{"compound": "In₅GaP₃As₃", "space_group": "Pm", "system": "neutral Ga interstitial, 24-atom host supercell", "method": "r²SCAN", "maximum displacement of a host atom from its unrelaxed position [Å]": 0.121}
{"compound": "Ca₃TlN", "space_group": "Pm-3m", "system": "Na substitutional on Ca, 1/24 substitution", "method": "HSE06", "substitution energy E_sub [eV]": 1.3}
{"compound": "PbTe₂", "space_group": "Pa-3", "system": "(001) face, t_film = 11.4 Å", "method": "HSEsol", "valence band maximum below the vacuum level [eV]": 4.6}
{"compound": "Ba₂SH₂", "space_group": "P-3m1", "system": "(10-11) face, t_film = 10.2 Å", "method": "PET-OMAD-S (machine-learned potential)", "γ_surf [J m⁻²]": 0.7}